According to RPBE, ordered Mg₀.₅Cd₀.₅S (P3m1) (uniaxially strained by +3% along [0001], zero transverse strain) has a calculated minimum direct band gap of 1.921 eV.
According to PET-MAD-S 1.6 (machine-learned potential), Ni3Si (Pm-3m) has a mean atomic volume of 10.4 Å³ per atom.
According to PET-OMAD-S (machine-learned potential), Sr₃PbSe₄ (Pm3̄m) has an enthalpy of formation of -1.70 eV/atom.
According to DFT (r2SCAN), wurtzite zinc monoxide has a hole conductivity effective mass (directional harmonic mean) of 0.560 m0. Experimentally, ZnO (P63mc) has a hole mass of 0.59 m_e (overall value).
According to DFT-PBEsol, PbCdSe₂ (R3̄m) (remark: doubtful: the gap is so narrow that the bands may be inverted) has an effective mass of electrons of 0.19 m0.
At the DFT (r2SCAN) level, CsN₂ (I4/mmm) shows a calculated band gap Eg of 0.00 eV.
According to PET-OMAD-S (machine-learned potential), BeHfSi (P6₃/mmc) (remark: without LO-TO splitting) has a top zone-centre optical mode of 695 1/cm.
According to DFT-PBE, TiTaGe2 (Pmmm) has an enthalpy of formation of -0.18 eV/atom.
At the hybrid DFT (HSE06) level, ordered AlSb₀.₇₅P₀.₂₅ (P4̄3m) (remark: doubtful: it includes the strain energy of another functional's geometry) shows an energy relative to the composition-weighted average of AlP and AlSb in their F4̄3m forms of 57.06 meV atom⁻¹.
According to WC, MgGeN2 (P3m1) (+0.8% biaxial strain in the (0001) plane) has a strain energy of 1.242 meV atom⁻¹ and a ⟨σ∥⟩ (tension positive) of 2.443 GPa.
At the DFT (r2SCAN) level, fluorite-type AuGa₂ shows a λ of 0.568 and an electron mean free path (EMFP) at room temperature of 11.04 nm. Measurements on it find an electron–phonon coupling constant of 0.442 (fluorite, single crystal, by McMillan's formula, from measured Tc, assuming mu* = 0.1).
According to DFT-PBEsol, body-centered tetragonal indium metal (ε_biax = +1% in the (001) plane) has a ρph(300 K) in the ab plane of 8.237 μΩ·cm, a c-axis electron-phonon resistivity at room temperature of 8.671 μΩ·cm, a λ of 0.991 and an electron mean free path (EMFP) at room temperature of 8.751 nm. When unstrained In (I4/mmm) is measured, the resistivity is 8.33 μΩ cm (in the basal plane, 298 K) and the electron–phonon coupling constant is 0.805 (tunnelling). When unstrained In (tetragonal, I4/mmm) is measured, the resistivity is 8 μΩ cm (single crystal, along c, 298 K).